{"formula": "unsupported c-HfO2(111) film (P-43m, 5 cation layers)", "case": "with 2 × (O replaced by NH) on each face per 44 Å² cell", "xc": "r²SCAN on r²SCAN+rVV10 geometries", "remark": "not checked against measurements; the film left that phase as it relaxed, and what it became depends on the search", "surface excess energy per unit area, averaged over the top and bottom surfaces and referenced to the crystal and free NH3 and H2O at 0 K [J/m^2]": 1.865, "formation energy relative to bulk monoclinic P21/c and gas-phase NH3 and H2O at 0 K [meV per cation]": 693.2}